Relaxed structures from a DFT study of a free-standing 1.09 nm thick (111) film of Nb3Al (Pm-3n); 15 atomic layers, both faces Al-terminated

They can include metastable forms, forms that only their symmetry keeps from distorting, and reference structures, such as a clean host or a free molecule. Many lattices were held, and may come from another functional.

A film (8 Al and 21 Nb atoms), relaxed in PBEsol:
29
Lattice="7.3608 0 0 3.6804 6.3746 0 0 0 25.5" pbc="T T F"
Al 7.361 4.25 7.818
Nb 2.671 0.738 8.478
Nb 5.386 1.944 8.478
Nb 2.984 3.692 8.478
Al 0 0 9.195
Nb 8.365 2.646 9.787
Nb 5.469 4.182 9.787
Nb 8.248 5.922 9.787
Al 3.68 2.125 10.662
Nb 6.415 1.66 11.252
Nb 10.076 4.725 11.252
Nb 5.591 6.364 11.252
Al 7.361 4.25 12.036
Nb 4.634 0.472 12.75
Nb 1.772 2.125 12.75
Nb 4.634 3.777 12.75
Al 0 0 13.464
Nb 6.415 2.59 14.248
Nb 9.272 4.261 14.248
Nb 6.396 5.899 14.248
Al 3.68 2.125 14.838
Nb 5.469 0.068 15.713
Nb 1.004 1.604 15.713
Nb 4.568 4.703 15.713
Al 7.361 4.25 16.305
Nb 2.984 0.558 17.022
Nb 5.386 2.305 17.022
Nb 2.671 3.512 17.022
Al 0 0 17.682

A film (8 Al and 21 Nb atoms), relaxed in r2SCAN:
29
Lattice="7.3608 0 0 3.6804 6.3746 0 0 0 25.5" pbc="T T F"
Al 7.361 4.25 7.742
Nb 2.655 0.72 8.395
Nb 5.41 1.939 8.395
Nb 2.976 3.716 8.395
Al 0 0 9.162
Nb 8.36 2.649 9.734
Nb 5.475 4.185 9.734
Nb 8.248 5.915 9.734
Al 3.68 2.125 10.598
Nb 6.419 1.656 11.236
Nb 10.078 4.731 11.236
Nb 5.586 6.362 11.236
Al 7.361 4.25 12.023
Nb 4.629 0.482 12.75
Nb 1.783 2.125 12.75
Nb 4.629 3.768 12.75
Al 0 0 13.477
Nb 6.419 2.594 14.264
Nb 9.266 4.262 14.264
Nb 6.398 5.894 14.264
Al 3.68 2.125 14.902
Nb 5.475 0.064 15.766
Nb 0.999 1.601 15.766
Nb 4.568 4.709 15.766
Al 7.361 4.25 16.338
Nb 2.976 0.534 17.105
Nb 5.41 2.311 17.105
Nb 2.655 3.53 17.105
Al 0 0 17.758
